DFT results

The (10-10) surface of NiHf6Se2 (P-62m) (19.0 Å film) was studied in HSE06 (remark: doubtful: it includes the strain energy of another functional's geometry), where its γ_surf equals 1.31 J m⁻².
Within AM05, the (10-11) surface of In2Li3 (R-3m) (3.9 Å film) is found to have a γ_surf of 0.80 J m⁻².
Within PBEsol, the (11-20) surface of Bi2AsS (R-3m) (4.0 Å film) is found to have a γ_surf of 0.30 J m⁻².
The (110) surface of Fe2CoNi (Pmmm) (4.0 Å film) was studied in vdW-DF2 (remark: doubtful: it includes the strain energy of another functional's geometry), where its γ_surf equals 1.66 J m⁻².
The (001) surface of PbTe2 (Pnnm) (4.7 Å film) was studied in HSE06 (remark: doubtful: it includes the strain energy of another functional's geometry), where its γ_surf equals 0.11 J m⁻².
The (010) surface of Zr2ZnAl (Amm2) (10.1 Å film) was studied in LDA (remark: doubtful: it includes the strain energy of another functional's geometry), where its γ_surf equals 1.86 J m⁻².
The (11-20) surface of RbNbCl6 (R-3m) (4.8 Å film) was studied in r2SCAN, where its γ_surf equals 0.05 J m⁻².
The (101) surface of tetragonal IrV (8.7 Å film) was studied in r2SCAN+D3(BJ)-ATM (remark: doubtful: it includes the strain energy of another functional's geometry), where its γ_surf equals 2.70 J m⁻².
Within r2SCAN, the (010) surface of In5PAsSb3 (Imm2) (4.5 Å film) is found to have a γ_surf of 0.41 J m⁻².
The (110) surface of CsCl-type LaAg (Pm-3m) (13.3 Å film) was studied in MS0 (remark: doubtful: it includes the strain energy of another functional's geometry), where its γ_surf equals 0.79 J m⁻².
The (110) surface of Pd5Sn (Cmme) (4.5 Å film) was studied in r2SCAN+SOC (remark: doubtful: it includes the strain energy of another functional's geometry), where its γ_surf equals 1.37 J m⁻².
The (001) surface of MoNb10 (C2/m) (12.3 Å film) was studied in HSE06 (remark: doubtful: it includes the strain energy of another functional's geometry), where its γ_surf equals 2.55 J m⁻².